Computed values

Compound, Symmetry, Case, Functional, Remark, Threshold H ion energy for any lasting displacement damage [eV], Threshold He ion energy for any lasting displacement damage [eV], Threshold B ion energy for any lasting displacement damage [eV], Threshold F ion energy for any lasting displacement damage [eV], Threshold Ar ion energy for any lasting displacement damage [eV], Threshold As ion energy for any lasting displacement damage [eV]
Si3N4, -, "recoiling N atom, β-Si3N4 structure, off the threefold axes, bonded to 3 Si, 182-atom cell at 0 K, kicked along [0.21 -0.78 0.57 1], 27° from pointing at a bonded neighbour, on a line that passes 0.8 Å from the Si atom 1.5 Å ahead", r2SCAN molecular dynamics, not checked against measurements; from the kinematics of one head-on collision with a free atom, 94.6, 34.3, 24.1, 24.3, 30.8, 44.6
Al2O3, -, "recoiling O atom, corundum structure, bonded to 4 Al, 190-atom cell at 0 K, kicked about 3° off [-1010], 48° from pointing at a bonded neighbour, on a line that passes 0.1 Å from the O atom 2.5 Å ahead", r2SCAN molecular dynamics, this method missed its lab check in oxides; the damage healed quickly in one run near room temperature; from the kinematics of one head-on collision with a free atom, 96.8, 33.7, 22.4, 21.8, 26.4, 37.2
Si, "Fd-3m, cubic", "lattice Si atom given an initial recoil energy, bonded to 4 Si, 144-atom cell at 0 K, kicked along [0.29 0 -1], 44° from pointing at a bonded neighbour, on a line that passes 1.4 Å from the Si atom 4.3 Å ahead", r2SCAN molecular dynamics, "not checked against measurements; may depend on the cell's size, as an interstitial ended nearer an image of its vacancy; may be too low, as the damage wasn't relaxed; from the kinematics of one head-on collision with a free atom", 177, 54.3, 29.5, 24.6, 24.4, 29.9
AlN, P63mc, "recoiling N atom, wurtzite structure, bonded to 4 Al, 192-atom cell at 0 K, kicked along [-1 0.57 0.43 0.55], 33° from pointing at a bonded neighbour, on a line that passes 1.0 Å from the Al atom 1.6 Å ahead", r2SCAN molecular dynamics, not checked against measurements; from the kinematics of one head-on collision with a free atom, 78.6, 28.5, 20.0, 20.2, 25.6, 37.1
SiC, P63mc, "recoiling C atom, 4H polytype, on one of the polytype's inequivalent sites, bonded to 4 Si, 192-atom cell at 0 K, kicked along [-0.03 -0.97 1 0.8], 57° from pointing at a bonded neighbour, on a line that passes 1.6 Å from the Si atom 4.1 Å ahead", r2SCAN molecular dynamics, not checked against measurements; from the kinematics of one head-on collision with a free atom, 75.6, 28.8, 21.7, 22.8, 30.4, 45.3
SiO₂, -, "lattice Si atom given an initial recoil energy, α-quartz structure, bonded to 4 O, 180-atom cell at 0 K, kicked about 3° off the line of one of its bonds, away from that neighbour, 66° from pointing at a bonded neighbour, 68° from the c axis, on a line that passes 1.4 Å from the Si atom 4.7 Å ahead", r2SCAN molecular dynamics, this method missed its lab check in oxides; from the kinematics of one head-on collision with a free atom, 280, 85.6, 46.6, 38.8, 38.6, 47.1